Simulation summary

low-density a-InGaZnO4 (ρ = 5.24 g/cm³), O atom (neighbours Zn at 1.91 Å (which has 3 O), In at 2.06 Å (4 O), In at 2.29 Å (6 O); 1.98 Å from the defect) with the most spin in its sphere at an O vacancy with one H 3.8 Å away (charge 0; as H on metal; the missing O was bonded to 1 In and 2 Zn; the metals nearest to the vacant site are Zn at 1.8 Å, In at 1.9 Å, Zn at 2.1 Å, Zn at 2.5 Å and Zn at 3.2 Å) | HSE06 on r2SCAN geometries (remark: a learned potential made the glass; this form is never the stable one in HSE06) | net s spin on the atom (in its PAW sphere): 0.009 electrons | net p spin on the atom (in its PAW sphere): 0.129 electrons